Crystal, Symmetry, Case, Functional, Remark, Result, measured
ordered NiGe0.5Si0.5 (001), P2_1/m, 5.7 Å film, DFT (PBEsol), -, density of states within about 0.2 eV of the Fermi level 0.558 states/eV per atom, -
B20 ruthenium monosilicide (001), -, 7.1 Å film, RPBE, doubtful: it includes the strain energy of another functional's geometry, surface energy 1.98 J/m², -
Ni3PdSi4 (nickel palladium silicide), Pm, "point defect In_Si (site 4 of 4), 25% In", DFT (PBEsol), -, lattice constant a 5.565 Å; lattice constant b 3.296 Å; lattice constant c 5.932 Å; mean distance from the doped site to its 8 nearest neighbours 2.647 Å; change in volume per atom 8.574 %, -
ordered GaSe0.5S0.5, Cm, "two-dimensional structure, 2 layers", r2SCAN+D3(BJ), doubtful, ionization energy 5.75 eV, -
chalcopyrite AGSe (110), -, 6.3 Å film, PBE0@PBE, -, electron affinity 3.88 eV, -
B3 aluminum antimonide (110), -, 4.4 Å film, DFT (PBEsol), -, computed smallest direct gap 1.510 eV, "AlSb (F-43m): smallest direct gap = 2.22 eV (single crystal, 300 K, p-type, electroreflectance)"
ordered Sn0.5Ge0.25Si0.25, Pmm2, "point defect Sb_Ge, 25% Sb", DFT (PBEsol), -, lattice constant a 4.388 Å; lattice constant b 4.300 Å; lattice constant c 6.058 Å; mean distance from the doped site to its 4 nearest neighbours 2.748 Å; change in volume per atom 3.555 %, -
ordered GaP0.5As0.5, -, "thin film exposing the (100) face, about 8 Å thick ({11-20} on the underlying hexagonal axes), with N for the outermost As", revPBE, -, electron affinity 3.89 eV, -
ordered LiCl0.6Br0.4 (11-20), R-3m, 3.6 Å film, hybrid DFT (HSE06), -, computed smallest direct gap 5.928 eV, -
In2GaAl2P5 (indium gallium aluminum phosphide), R3m, -, DFT (PBEsol), -, electron effective mass 0.13 electron masses, -
Ta2WMoP4, Cm, "neutral P vacancy (next to 1 Mo, 2 Ta and 3 W), 24-atom cell, from the pure elements", DFT (PBEsol), -, formation energy 3.75 eV, -
NbVN2, P3m1, "(11-20) surface, 7.7 Å film", PET-OMat-S (machine-learned potential), -, surface energy 1.26 J/m², -